crystal	symmetry	case	theory	remark	result
ThIr2Ge2	P4/nmm	-	PBEsol	doubtful	density of states within about 0.2 eV of the Fermi energy 0.495 states/eV per atom
CoAg<sub>2</sub>Al<sub>2</sub>(110) surface	I4mm, tetragonal	14.6 Å thick film	r2SCAN+rVV10	-	density of states within about 0.2 eV of the Fermi energy 0.397 states/eV per atom; DOS spin polarization near E<sub>F</sub> -13.18 %; maximum site-projected spin moment 1.681 μB
RhPt<sub>5</sub>	Cmmm, orthorhombic	-	HSE06	-	density of states within about 0.2 eV of the Fermi energy 1.351 states/eV per atom
Nb<sub>2</sub>IrPdSi<sub>2</sub>(010) surface	Pmc2<sub>1</sub>, orthorhombic	14.6 Å thick film	r2SCAN	-	density of states within about 0.2 eV of the Fermi energy 0.660 states/eV per atom
CaRhN(110) surface	P4/mmm, tetragonal	7.5 Å thick film	r2SCAN+SOC	-	density of states within about 0.2 eV of the Fermi energy 0.398 states/eV per atom
TiCo<sub>2</sub>Al<sub>2</sub>	-	slab cut parallel to the (100) plane, ~11 Å thick, outermost Al replaced by Ru	EV93	-	density of states within about 0.2 eV of the Fermi energy 0.864 states/eV per atom; DOS spin polarization near E<sub>F</sub> -10.83 %; maximum site-projected spin moment 1.473 μB
Ga<sub>2</sub>PAs	-	slab cut parallel to the (0001) plane, ~13 Å thick, outermost Ga replaced by In	r2SCAN	-	density of states within about 0.2 eV of the Fermi energy 0.660 states/eV per atom
TaZn<sub>8</sub>	I4/mmm, tetragonal	-	PBEsol	-	density of states within about 0.2 eV of the Fermi energy 0.392 states/eV per atom; Hill shear modulus 48.90 GPa; polycrystalline Young's modulus (Hill) 128.4 GPa; stiffness matrix element C11 177.8 GPa; stiffness matrix element C12 83.56 GPa; stiffness matrix element C13 84.34 GPa